Computed values

Formula & Symmetry & System & Functional & Remark & Result \\
\hline
reaction Mo(CH2CHCH)Cp(CO)2* → MoCp(CO)2* + CH2CHCH* on Mo(110) & - & - & RPBE//rev-vdW-DF2 & this method puts whole depositions too far uphill & reaction energy (each species adsorbed separately) -0.66 eV \\
bixbyite indium oxide & Ia$\bar{3}$ & silicon-for-indium substitution neighboring a nitrogen-for-oxygen substitution (Si$_{In}$–N$_{O}$), charge +3, C1 symmetry, local vibrational mode: the highest of 6, mainly a stretch of O-N & DFT-r2SCAN & its lab check passed, but had no case like this & harmonic wavenumber 1073 cm-1; harmonic wavenumber (¹⁵N in place of ¹⁴N at the defect's N) 1053 cm-1; harmonic wavenumber (¹⁸O in place of ¹⁶O at an O 1.37 Å from the defect's N) 1046 cm-1 \\
gas-phase dissociation GaHEt2 → GaHEt + C2H5 & - & - & PBE0-D3(BJ)//ωB97X-D3(BJ) & not checked against measurements & bond dissociation energy at 0 K 2.86 eV \\
amorphous indium-gallium oxide (1:1 In:Ga) & - & In atom (bonded to 6 O at 2.11 to 2.29 Å), defect-free, quenched sample 4 & DFT-r2SCAN & such values missed their lab check, which had only other elements; a learned potential made the glass; the sign means little, as η is near 1 & quadrupole coupling C_Q of ¹¹⁵In -175 MHz; field-gradient asymmetry η 0.94 \\